DFT results

Compound  Space group  System  Functional  Remark  Result
Pt4Pd5In4  P-1  Zn substituting for In, 1 in 8  HSE  -  D(E) averaged from about 0.4 eV below to about 0.4 eV above EF 0.295 states/eV per atom
YbIn3  -  thin (111)-oriented layer, ca. 8 Å thick, outermost indium exchanged for lead  GGA-PBEsol  doubtful  D(E) averaged from about 0.2 eV below to about 0.2 eV above EF 0.178 states/eV per atom
rhombohedral LaH2Cl  R-3m  -  HISS  -  calculated energy gap 3.61 eV
hexagonal Y6RuSb2  P-62m  neutral yttrium monovacancy (12-fold site), 27 atoms/cell  vdW-DF  -  D(E) averaged from about 0.4 eV below to about 0.4 eV above EF 0.988 states/eV per atom
CoAgCu  C2/m  -  r²SCAN  -  magnetic moment 0.61 μB per atom
cubic Ca2Rh(111) surface  Fm-3m  slab thickness = 3.9 Å  GGA-PBEsol  -  surface formation energy 0.61 J/m^2
rhombohedral Co3Ge2(10-11) surface  R-3m  slab thickness = 8.3 Å  MACE-MPA-0 (machine-learned potential)  -  surface formation energy 1.43 J/m^2
monoclinic Y2LuScS6  C2/m  -  r²SCAN  -  average volume per atom 21.5 Å³ per atom
cubic ScRhNiZn  F-43m  nickel-site cobalt, on 1 of 8 sublattice sites  PET-OMat-S (machine-learned potential)  -  substitution energy E_sub 0.44 eV
monoclinic Mg3Zn4O7  C2  neutral magnesium monovacancy (site 2 of 2), vs. pure elements, 28 atoms/cell  MACE-MPA-0+D3(BJ) (machine-learned potential)  -  E_form 7.47 eV
tetragonal Ge  P4_32_12  cadmium at a substitutional site (site 1 of 2), on 1 of 48 sublattice sites  PET-MAD-S 1.6 (machine-learned potential)  -  substitution energy E_sub 1.01 eV
Ta7Mo  -  thin (100)-oriented layer, approx. thickness: 9 Å, orientation: {110} (parent cubic basis)  r²SCAN  -  work function φ 4.88 eV
trigonal SrAlSiH(11-20) surface  P3m1  slab thickness = 16.8 Å  r²SCAN  -  CBM depth below vacuum 3.29 eV
Ru2GeSi  P21  (001) surface, 9.5 Å film  r²SCAN  -  average nearest-neighbor distance ⟨dNN⟩ 2.398 Å; film thickness measured between the outermost atomic centers 8.644 Å; min. internuclear distance 2.324 Å
orthorhombic Sr2Pt4GaAl3  C222  strontium-site lanthanum, on 1 of 6 sublattice sites  r²SCAN  -  substitution energy E_sub -0.59 eV
cubic Mg3N2  Ia-3  nitrogen-site selenium (site 1 of 2), on 1 of 16 sublattice sites  MS2  doubtful: it includes the strain energy of another functional's geometry  substitution energy E_sub 1.74 eV